DFT results

Q: What does r²SCAN give for ordered Ca2NCl0.5I0.5 (P-6m2) (-2% uniaxial deformation along [11-20])?
A: The theoretical electronic band gap is 2.66 eV.

Q: What does r²SCAN give for IrB (iridium monoboride) (P63/mmc)?
A: The DOS within ~0.2 eV of EF is 0.140 states/eV per atom.

Task: estimate the LDA result for NiRu2 (P-62m).
Answer: DOS within ~0.2 eV of EF 1.104 states/eV per atom

Task: estimate the PBEsol result for Al3BP4 (Amm2).
Answer: formation enthalpy -0.35 eV/atom

Task: estimate the PBEsol result for AlGaInP3 (P3m1) (remark: doubtful).
Answer: static relative permittivity 12.4

Q: What does PBEsol give for SrAg2Se2 (P-3m1)?
A: The θD from the mean sound velocity is 190.2 K.

Task: estimate the HSE06 result for HfNbO4 (I-4m2) (remark: doubtful: it includes the strain energy of another functional's geometry).
Answer: formation enthalpy -3.00 eV/atom

Task: estimate the HSE06 result for PtTa3Hf2 (R-3m) (fixed Hf2V3Pt cell).
Answer: lowest ω_opt(Γ) (< 0 if imaginary) 107.3 1/cm

Q: What does HISS give for N3Cl (chlorine azide) (Cmc21)?
A: The theoretical electronic band gap is 4.61 eV.

Q: What does MS-B86bl give for WGe2 (tungsten digermanide) (I4/mmm)?
A: The mean atomic volume is 15.0 Å3/atom.

Q: What does r²SCAN give for Mg3HgS4 (P-43m)?
A: The electron effective mass is 0.23 m0.

Q: What does r²SCAN give for ordered BeZn0.5Hg0.5Se2 (I-4)?
A: The mean atomic volume is 21.1 Å3/atom.

Q: What does r²SCAN give for LiCsTeCl6 (P312) (under an applied pressure of 2 GPa)?
A: The static relative permittivity is 8.3.

Task: estimate the PBEsol result for ordered YSc0.5In0.5N2 (Pmmm).
Answer: electron effective mass 0.21 m0

Q: What does LDA give for ordered Hf0.2Ti0.8S0.6Se1.4 (P3m1)?
A: The DOS within ~0.4 eV of EF is 0.386 states/eV per atom.

Q: What does PBEsol give for TiAuAl (F-43m) (remark: doubtful)?
A: The static relative permittivity is 29.3.